formula & space group & system & functional & share of the heat-carrying phonons' scattering that is by four-phonon collisions at 300 K by the Boltzmann equation in r2SCAN+U, with one element's mass changed [%] & free path beyond which half of the heat is carried at 300 K by the Boltzmann equation in r2SCAN+U, with one element's mass changed [nm] & lattice thermal conductivity along a at 300 K by the Boltzmann equation in r2SCAN+U, with one element's mass changed [W/(m K)] & lattice thermal conductivity along b at 300 K by the Boltzmann equation in r2SCAN+U, with one element's mass changed [W/(m K)] & lattice thermal conductivity along c at 300 K by the Boltzmann equation in r2SCAN+U, with one element's mass changed [W/(m K)] & mean lattice thermal conductivity in grains of 50 nm at 300 K by the Boltzmann equation in r2SCAN+U, with one element's mass changed [W/(m K)] \\
\hline
copper magnesium molybdenum oxide (Cu$_4$Mg$_3$MoO$_8$) & #166 & temperature: 300, grain: 50, mass of: Mo, mass: 24.3 & Boltzmann equation in r2SCAN+U, with Mo's mass set to 24.3 & 18.2 & 7.7 & 3.95 & 3.95 & 6.32 & 4.09 \\